{"compound": "(0001) surface of wurtzite CoO bearing 5.7 bridging OH groups per square nanometre, representing cobalt native oxide", "system": "bis(dimethylamino)dimethylsilane adsorbed, surface cell area 1.40 nm²", "method": "r2SCAN+rVV10", "remark": "includes a rearrangement of the surface", "shortest distance from the molecule's Si to the surface's O [angstrom]": 1.84, "shortest distance from the molecule's N to the surface's Co [angstrom]": 2.09, "largest relative Si–N bond length change (elongation) in the adsorbed molecule [%]": 9, "Bader charge of the adsorbate [e]": 0.16}
{"compound": "amorphous HfO2 film surface with an areal OH density of 6.7/nm²", "system": "ZrCl4 adsorbed on a full inhibitor layer of aniline (bound by aniline + OH* → C6H6N* + H2O; 4.2 per nm²), surface cell area 1.19 nm², p = 10 Pa", "method": "transition-state theory on r2SCAN+rVV10", "remark": "not checked against measurements; one patch of a glass that a learned potential made; with estimated vibrations", "log10 of the equilibrium site occupancy (fraction of sites) by the intact molecule at 250 °C, neglecting reactions": -8.3}
{"compound": "bare CoSi2(111), ending in a Si-Co-Si trilayer", "system": "reaction aniline → NHPh* + H* (by N-H scission), 1.10 nm² cell, gas at 10 Pa", "method": "transition-state theory on r2SCAN+rVV10", "remark": "this method missed its lab check on sticking probabilities; with estimated vibrations", "activation energy for reaction out of the adsorbed state from the Arrhenius equation at 250 °C [eV]": 0.79, "log10 of the prefactor of the reaction from the adsorbed state in s⁻¹ at 250 °C": 13.2, "log10 of the rate constant from the adsorbed state in s⁻¹ at 250 °C": 5.6, "log10 of the backward rate constant (s⁻¹) at 250 °C": 0.6, "log10 of the reactive sticking probability at 250 °C": -0.9}
{"compound": "dried amorphous SiO2 with 1.4 × 10¹⁴ free OH/cm² and strained, exposed surface Si", "system": "tricarbonyl(trimethylenemethane)ruthenium adsorbed on a full inhibitor layer of butanethiol (bound by BuSH → C4H9S* + H*; 0.7 per nm²), surface cell area 1.45 nm²", "method": "transition-state theory on HSE06-D3(BJ)//r2SCAN+rVV10", "remark": "not checked against measurements; one patch of a glass that a learned potential made; the slab has a lower form; with estimated vibrations", "molecular desorption activation energy from the local Arrhenius slope at 250 °C [eV]": 0.62, "log10 of the first-order rate constant for molecular desorption in s⁻¹ at 150 °C": 10.2, "log10 of the first-order rate constant for molecular desorption in s⁻¹ at 250 °C": 11.6, "log10 of the first-order rate constant for molecular desorption in s⁻¹ at 350 °C": 12.6}
{"compound": "bare W(110) surface", "system": "H2O adsorbed on a full inhibitor layer of aniline (bound by aniline → C6H6N* + ½ H2; 2.7 per nm²), surface cell area 1.48 nm²", "method": "r2SCAN+rVV10", "remark": "this method missed its lab check on layers' densities and losses", "molecular ΔE_ads (negative for binding) [eV]": -0.42}
{"compound": "amorphous Al2O3 with 7.2 OH per nm²", "system": "reaction C4H11O3Si* + H2 → Si(nBu)(OH)3 + H* at a full inhibitor layer of butyltrihydroxysilane (bound by Si(nBu)(OH)3 + OH* → SiC4H11O3* + H2O; 3.6 per nm²), 1.11 nm² cell", "method": "r2SCAN+rVV10", "remark": "one patch of a glass that a learned potential made; the slab has a lower form", "dTS(H–O) of the bond formed in the reaction [angstrom]": 1.11, "dTS(H–Al) of the bond formed in the reaction [angstrom]": 1.77, "transition-state distance of the cleaved H-H bond [angstrom]": 1.10, "dTS(O–Al) of the bond cleaved in the reaction [angstrom]": 2.08, "lower bound on the imaginary frequency of the transition state [cm⁻¹]": 374, "ΔE_ZPE of the transition state with respect to the isolated reactants [eV]": 0.13}
{"compound": "bare Mo(110) surface", "system": "reaction [C4H11O3Si]H* + MoO2Cl2 → [C4H11O3Si]MoO2Cl* + HCl at a full inhibitor layer of butyltrihydroxysilane (bound by Si(nBu)(OH)3 → SiC4H11O3* + ½ H2; 5.2 per nm²), surface cell area 1.54 nm², p = 10 Pa", "method": "transition-state theory on r2SCAN+rVV10", "remark": "not checked against measurements; from a constrained structure, not a true saddle; the reference layer relaxed to a lower form; the top may be a constrained point on the way into the layer; with estimated vibrations", "log10 of the reactive sticking probability at 400 °C": -9.4}
{"compound": "amorphous WO3 with 4.1 OH per nm² (a model of tungsten's native oxide)", "system": "reaction O-H* + Ru(PhEt)(Et-chd) → O-Ru(PhEt)(Et-chd·H)* (Ru(PhEt)(Et-chd) = (1-ethyl-1,4-cyclohexadiene)(ethylbenzene)ruthenium), 1.46 nm² cell, gas at 10 Pa", "method": "transition-state theory on optB88-vdW//r2SCAN+rVV10", "remark": "r2SCAN+rVV10 missed its lab check on sticking probabilities; a higher saddle may lie on the way; a lower path may exist; an electron probably moves on adsorption; an upper limit; crowded by its periodic images; one patch of a glass that a learned potential made; the adsorbed molecule is an ion; with estimated vibrations", "log10 of the rate constant from the adsorbed state in s⁻¹ at 250 °C": 0.7}
{"compound": "bare Cu(111) surface", "system": "HfCl4 adsorbed on a full inhibitor layer of phenylphosphonic acid (bound by PhPO3H2 → PC6H6O3* + ½ H2; 4.7 per nm²), less one molecule per cell,, surface cell area 1.48 nm²", "method": "rev-vdW-DF2//r2SCAN+rVV10", "remark": "not checked against measurements; it binds more strongly between the inhibitors", "molecular ΔE_ads (negative for binding) [eV]": -0.49}
{"compound": "amorphous Si3N4 with 4.3 NH2 and 4.3 NH per nm², carrying the product of N-H* + CoCp2 → N-Co(C5H5)* + CpH", "system": "H2 adsorbed, surface cell area 1.16 nm²", "method": "transition-state theory on r2SCAN+rVV10", "remark": "not checked against measurements; a bond of the adsorbed molecule is much longer than in the gas; includes a rearrangement of the surface; one patch of a glass that a learned potential made; the precursor's own reaction is doubtful; the reference surface relaxed to a lower form; the slab has a lower form", "molecular desorption activation energy from the local Arrhenius slope at 250 °C [eV]": 0.28, "log₁₀ of the Arrhenius prefactor for desorption of the intact molecule, in s⁻¹, at 250 °C": 15.7, "log10 of the first-order rate constant for molecular desorption in s⁻¹ at 150 °C": 12.3, "log10 of the first-order rate constant for molecular desorption in s⁻¹ at 250 °C": 13.0}
{"compound": "bare TiN(100)", "system": "reaction Si2Cl6 → SiCl3* + SiCl3* at a full inhibitor layer of aniline (bound by aniline → C6H6N* + ½ H2; 4.5 per nm²), 1.78 nm² cell", "method": "r2SCAN+rVV10", "remark": "other bonds change too; the inhibitors move aside, over an unknown barrier", "Bader charge on the reacting Ti atom in the transition state [e]": 1.83}
{"compound": "bare Pt(111)", "system": "H2 adsorbed on a full inhibitor layer of pyridine (bound by pyridine → C5H4N* + ½ H2; 4.2 per nm²), 1.67 nm² cell", "method": "RPBE//r2SCAN+rVV10", "remark": "r2SCAN+rVV10 missed its lab check on layers' densities and losses", "molecular ΔE_ads (negative for binding) [eV]": 0.08}
{"compound": "bare Ru(0001) surface", "system": "reaction Hf(NMe2)4 → Hf(NMe2)3* + NMe2* (Hf(NMe2)4 = tetrakis(dimethylamido)hafnium) at a full inhibitor layer of butyltrihydroxysilane (bound by Si(nBu)(OH)3 → SiC4H11O3* + ½ H2; 5.1 per nm²), surface cell area 1.57 nm², p = 10 Pa", "method": "transition-state theory on rev-vdW-DF2//r2SCAN+rVV10", "remark": "not checked against measurements; a surface atom is drawn up, over an unknown barrier; from a constrained structure, not a true saddle; includes a rearrangement of the surface; its electronic state is in doubt; the final products' energy is unknown; the inhibitors move aside, over an unknown barrier; with estimated vibrations", "log10 of net reaction events per site per second at 150 °C, disregarding competing reactions": -82.3, "log10 of net reaction events per site per second at 250 °C, disregarding competing reactions": -67.8, "log10 of net reaction events per site per second at 350 °C, disregarding competing reactions": -58.0}
{"compound": "bare W2N(001) isostructural with tetragonal β-Mo2N", "system": "reaction MoCl5 → MoCl3* + Cl* + Cl* (in which further bonds part too), surface cell area 1.46 nm²", "method": "RPBE//r2SCAN+rVV10", "remark": "r2SCAN+rVV10 missed its lab check on barriers; its electronic state is in doubt; the slab has a lower form", "ΔE‡ (from the adsorbed state) [eV]": 0.44, "transition-state energy relative to the separated reactants [eV]": -4.72}
{"compound": "Ge(100)-(2×1) with two H per dimer, one on each dimer atom", "system": "reaction MoOCl4 → MoOCl3* + Cl*, surface cell area 1.28 nm²", "method": "optB88-vdW//r2SCAN+rVV10", "remark": "not checked against measurements", "final-state energy with products adsorbed, relative to reactants at infinite separation [eV]": -0.29}
{"compound": "Cu2O(100) with 5.6×10¹⁴ cm⁻² bridging OH (copper native oxide model)", "system": "H2O adsorbed on a full inhibitor layer of ethanol (bound by EtOH + OH* → C2H5O* + H2O; 5.6 per nm²), surface cell area 1.43 nm²", "method": "rev-vdW-DF2//r2SCAN+rVV10", "remark": "r2SCAN+rVV10 missed its lab check on layers' densities and losses", "molecular ΔE_ads (negative for binding) [eV]": -0.09}
{"compound": "pristine RuO2(110)", "system": "HfCl4 adsorbed on a full inhibitor layer of aniline (bound by aniline → C6H6N* + H*; 1.7 per nm²), less one molecule per cell,, surface cell area 1.18 nm²", "method": "transition-state theory on r2SCAN+rVV10", "remark": "not checked against measurements; r2SCAN+rVV10's magnetism here may be an artefact; with estimated vibrations", "molecular desorption activation energy from the local Arrhenius slope at 250 °C [eV]": 3.33, "log₁₀ of the Arrhenius prefactor for desorption of the intact molecule, in s⁻¹, at 250 °C": 18.3, "log10 of the first-order rate constant for molecular desorption in s⁻¹ at 150 °C": -21.4, "log10 of the first-order rate constant for molecular desorption in s⁻¹ at 250 °C": -13.8, "log10 of the first-order rate constant for molecular desorption in s⁻¹ at 350 °C": -8.7}
{"compound": "amorphous MoO3 slab with a surface OH density of 4.1 per nm², modeling the native oxide on molybdenum", "system": "H2O adsorbed on a full inhibitor layer of butanethiol (bound by BuSH + OH* → C4H9S* + H2O; 4.1 per nm²), surface cell area 1.46 nm²", "method": "r2SCAN+rVV10", "remark": "one patch of a glass that a learned potential made", "shortest distance from the molecule's H to the surface's O [angstrom]": 1.83, "Bader charge of the adsorbate [e]": 0.03}
{"compound": "bare Cu(111) versus 4H-SiC(0001), with one H on each top Si atom", "system": "initial uptake of methoxo(methyl)bis(methylcyclopentadienyl)hafnium with no inhibitor, precursor supplied at 10 Pa", "method": "transition-state theory on r2SCAN+rVV10 (no better than guessing on published processes)", "remark": "this method missed its lab check on sticking probabilities; first steps on ideal surfaces, not a film's selectivity; the limits are for a further step that takes 1 s or no time; this approach missed its lab check on selectivity; uptake on Cu(111) may be too high; uptake on H-terminated SiC may be too low", "lower limit of log10 of the uptake rate on Cu(111) divided by that on SiC terminated with H at 150 °C": 23.5, "lower limit of log10 of the uptake rate on Cu(111) divided by that on SiC terminated with H at 250 °C": 18.5, "lower limit of log10 of the uptake rate on Cu(111) divided by that on SiC terminated with H at 350 °C": 15.4, "upper bound of lg(r(Cu(111))/r(H-terminated SiC)) at T = 150 °C": 28.6, "upper bound of lg(r(Cu(111))/r(H-terminated SiC)) at T = 250 °C": 23.6, "upper bound of lg(r(Cu(111))/r(H-terminated SiC)) at T = 350 °C": 19.7}
{"compound": "Si(100)-(2×1), with one H on each dimer atom, carrying the product of Si-H* + Ru(C6H6)(chd) → Si-Ru(C6H6)(chd·H)*", "system": "H2 adsorbed, 1.18 nm² cell", "method": "r2SCAN+rVV10", "closest-contact distance r_min from adsorbate H to surface H [angstrom]": 2.52}
{"compound": "bare TiC(100)", "system": "reaction [C4H9S]* + Hf(NMe2)4 → NMe2* + [C4H9S]Hf(NMe2)3 (Hf(NMe2)4 = tetrakis(dimethylamido)hafnium) at a full inhibitor layer of butanethiol (bound by BuSH → C4H9S* + H*; 2.5 per nm²), less one molecule per cell,, 1.21 nm² cell, gas at 10 Pa", "method": "transition-state theory on rev-vdW-DF2//r2SCAN+rVV10", "remark": "not checked against measurements; crowded by its periodic images; from a constrained structure, not a true saddle; the separated products may be too high; with estimated vibrations", "log10 of net reaction events per site per second at 150 °C, disregarding competing reactions": -9.9, "log10 of net reaction events per site per second at 250 °C, disregarding competing reactions": -5.4, "log10 of net reaction events per site per second at 350 °C, disregarding competing reactions": -4.1}
{"compound": "pristine cubic TaN(100), distorted", "system": "reaction Hf(OiPr)4 → C12H27HfO4* + H* (by C-H scission, with the H going to the surface's N; Hf(OiPr)4 = tetraisopropoxohafnium), surface cell area 1.54 nm²", "method": "r2SCAN+rVV10", "remark": "a structure isn't fully relaxed; the ideal slab's distortion is peculiar to this cell", "Bader charge on the reacting Ta atom in the transition state [e]": 1.84, "Bader charge on the reacting N atom in the transition state [e]": -1.74, "Bader charge on the reacting C atom in the transition state [e]": -0.40, "Bader charge on the reacting H atom in the transition state [e]": 0.36}
{"compound": "bare Co(0001) surface", "system": "reaction CoCp(CO)2 → Co(C5H5)(CO)* + CO* (CoCp(CO)2 = dicarbonyl(cyclopentadienyl)cobalt) at a full inhibitor layer of acetylacetone (enol) (bound by Hacac → C5H7O2* + ½ H2; 2.7 per nm²), less one molecule per cell,, surface cell area 1.47 nm²", "method": "optB88-vdW//r2SCAN+rVV10", "remark": "not checked against measurements; a structure isn't fully relaxed", "final-state energy with products adsorbed, relative to reactants at infinite separation [eV]": -1.80}
{"compound": "amorphous Ta2O5 with 4.7 OH per nm² after the reaction O-H* + MoO2(acac)2 → O-MoO2(acac)* + Hacac", "system": "H2 adsorbed, surface cell area 1.27 nm²", "method": "r2SCAN+rVV10", "remark": "one patch of a glass that a learned potential made; the precursor's own reaction is doubtful; the reference surface relaxed to a lower form; the slab has a lower form", "difference in cell dipole moment, after minus before adsorption (positive if its positive end points outward) [e Å]": 0.01, "ZPE correction to the adsorption energy [eV]": 0.07, "ΔS_ads (harmonic, 250 °C, 1 bar) [J/(mol K)]": -82}